Simulation summary

Calculations on Cu2MnPd6 (space group C2/m) with r2SCAN yield a principal EFG component Vzz at the Mn site of -1.83 ×10²¹ V/m², a (Vxx − Vyy)/Vzz at the Mn site of 0.16, a size of the Mn NMR quadrupolar coupling CQ of 14.6 MHz, a Mn NQR frequency ν_NQR (highest line) of 4.36 MHz, a principal EFG component Vzz at the Cu site of -0.87 ×10²¹ V/m² and a (Vxx − Vyy)/Vzz at the Cu site of 0.34.

With r2SCAN, we obtain for In4IrZn (space group I4/mcm) an electronic DOS at the Fermi energy of 0.40 per eV per atom.

Calculations on SrAlIrO6 (space group P312) with r2SCAN yield a maximum spin moment within an atomic sphere of 0.70 Bohr magnetons.

With r²SCAN+rVV10 shifted to the HSE06 gap, we obtain for C6H2CdN2O4 (space group P21/c) a long-wavelength refractive index of 1.82, a high-frequency dielectric constant of 3.32, an index of refraction at 589 nm of 1.87, a long-wavelength birefringence of 0.289, an optical anisotropy Δn (589 nm) of 0.322 and an Abbe coefficient of 24.

With r2SCAN, we obtain for BaCaGa2Mg2 (space group P-3m1) a stiffness coefficient c11 of 82.6 GPa, a stiffness coefficient c12 of 21.9 GPa, a stiffness coefficient c13 of 11.8 GPa, a stiffness coefficient c33 of 59.9 GPa, a stiffness coefficient c44 of 17.7 GPa and a stiffness coefficient c14 of -0.1 GPa.

Calculations on GaS4Sc6 (space group Cmcm) with r2SCAN yield an intensity reflection coefficient at 450 nm of 34 %, an intensity reflection coefficient at 550 nm of 51 %, an intensity reflection coefficient at 633 nm of 55 % and an intensity reflection coefficient at 650 nm of 55 %.

With r2SCAN, we obtain for Au4Ca5 (space group P21/c) a Ca 3d projected DOS at the Fermi level (states/eV per Ca atom) of 0.41 and an Au 5d projected DOS at the Fermi level (states/eV per Au atom) of 0.034.

Calculations on Mn2IrS6 (space group P-1) with r²SCAN+rVV10 yield an average electron effective mass of 1.90 m_e.

With r²SCAN+rVV10, we obtain for K2CuTe2 (space group C2/m) a real permittivity ε′ at 633 nm of 1.6 and an imaginary permittivity ε″ at 633 nm of 0.25.

With r2SCAN, we obtain for lanthanum fluoride molybdate (space group C2/m) a B0 of 63 GPa.

Calculations on YAu2Si2 (space group P4/nmm) with r2SCAN yield an intensity reflection coefficient at 450 nm of 53 %, an intensity reflection coefficient at 550 nm of 57 %, an intensity reflection coefficient at 633 nm of 54 % and an intensity reflection coefficient at 650 nm of 53 %.

Calculations on La2NiP3Rh4 (space group P-4m2) with r2SCAN yield a calculated band gap Eg of 0.0 eV.

Calculations on Cl6CuKSb (space group P1) with HSE06 yield a calculated minimum direct band gap of 2.42 eV and a calculated band-gap energy (incl. SOC) of 2.39 eV.

With r2SCAN, we obtain for C6HfTi5 (space group C2/m) an interband contribution to ε2 at 3 eV of 16 and an interband contribution to ε2 at 5 eV of 11.

With r2SCAN, we obtain for MnNi6Zr (space group P4/mmm) a volume-normalized absorption cross section of a small nanosphere in water (400–700 nm) of 9.9 μm²/μm³ and a volume-normalized absorption cross section of a small nanosphere in water (700–1350 nm) of 3.3 μm²/μm³.

With r2SCAN, we obtain for MgSc4Zn3 (space group P4/mmm) a distance between the nearest scandium and zinc atoms of 2.86 Å and a distance between the nearest scandium and magnesium atoms of 3.17 Å.

Calculations on MgRu2Ga2 (space group P4/mbm) with r2SCAN yield a volume-normalized absorption cross section of a small nanosphere in water (400–700 nm) of 21 μm²/μm³ and a volume-normalized absorption cross section of a small nanosphere in water (700–1350 nm) of 4.4 μm²/μm³.

With r2SCAN, we obtain for AgNi2S3 (space group P-3m1) a net magnetic moment μ of 0.0 μB/atom.

Calculations on Cs3LaNp2Se6 (space group C2/m) with r²SCAN+rVV10 yield a local magnetic moment on Np of 3.74 Bohr magnetons.

Calculations on Ga5Mn2Y (space group I4/mmm) with r2SCAN yield a plasma frequency of 3.54 eV, a vF,rms of 5.29 ×10⁵ m/s, a product of electrical resistivity ρ and carrier mean free path λ of 22.1 ×10⁻¹⁶ Ω m², an ωp,min of 2.55 eV, a highest plasma frequency ωp in any direction of 3.95 eV and a ρλ product along the best axis of 18.3 ×10⁻¹⁶ Ω m².

With r2SCAN, we obtain for Ba2VSe3F2 (space group Pnma) a stiffness coefficient c11 of 70.4 GPa, a stiffness coefficient c12 of 35.4 GPa, a stiffness coefficient c13 of 20.0 GPa, a stiffness coefficient c22 of 71.5 GPa, a stiffness coefficient c23 of 35.0 GPa and a stiffness coefficient c33 of 57.3 GPa.

With HSE06, we obtain for Cs2Rb3KF6 (space group C2/m) a calculated minimum direct band gap of 7.61 eV and a calculated band-gap energy (incl. SOC) of 7.42 eV.

With r2SCAN, we obtain for GaLaPtZn2 (space group Imm2) a stiffness coefficient c11 of 128 GPa, a stiffness coefficient c12 of 62.4 GPa, a stiffness coefficient c13 of 92.0 GPa, a stiffness coefficient c22 of 130 GPa, a stiffness coefficient c23 of 81.4 GPa and a stiffness coefficient c33 of 119 GPa.

With r2SCAN, we obtain for ZrTi3C2 (space group P-3m1) a local magnetic moment on Zr of 0.03 Bohr magnetons and a local magnetic moment on Ti of 0.05 Bohr magnetons.